Computed values

With PBEsol, we obtain for CoCu₅ (P2/m, no. 10) a net magnetization of 0.21 Bohr magnetons per atom.
With optPBE-vdW, we obtain for VPt7 (Fm-3m) an atomic volume of 15.6 Å^3/atom.
Calculations on WSn₂S₄Se₂ (C2/m, no. 12) with TM (remark: doubtful: it includes the strain energy of another functional's geometry) yield a ΔEf of -0.43 eV atom⁻¹.
Calculations on Sc₂Ga₄AlInO₁₂ (C2, no. 5) (+1% uniaxial strain along [100]) with PET-OMat-S (machine-learned potential) yield an atomic volume of 11.8 Å^3/atom.